First-principles data

Co₃Pd₄Ni (P-6m2), palladium-site silver (site 2 of 2), 25% Ag by DFT-HSE06 -> density of states within about 0.4 eV of the Fermi level 0.384 states/eV per atom, spin polarisation near the Fermi level -35.57 %, net spin moment of the cell 7.95 μB, largest spin moment on one atom 2.307 μB
Ge7S3Se2Te2 (Cm) by DFT (LDA) -> calculated gap between filled and empty levels 0.164 eV
YTi₂Co₃(110) surface (P4/mmm), 10.5 Å film by DFT-PBEsol -> surface energy 1.67 J/m²
ordered Cd₀.₃₇₅Hg₀.₅Zn₀.₁₂₅S (Pm), neutral copper interstitial, 32-atom cell by SOGGA -> calculated widest gap near the Fermi level 0.314 eV, calculated gap between filled and empty levels 0.000 eV
HfCoSi₂ (Cmcm) by GAM -> density of states within about 0.2 eV of the Fermi level 0.393 states/eV per atom
Pd₆AuIn₅ (Immm) by PET-MAD-S 1.6 (machine-learned potential) -> bulk modulus 121 GPa
NbRu2Al (Fm-3m), Mg substituting for Nb, 1 in 8 by DFT-HSE06 -> density of states within about 0.4 eV of the Fermi level 0.317 states/eV per atom
WPd₉Zn₂ (P4/mmm), palladium-site indium (site 2 of 4), 1 in 36 by PET-OMat-S (machine-learned potential) -> substitution energy -1.15 eV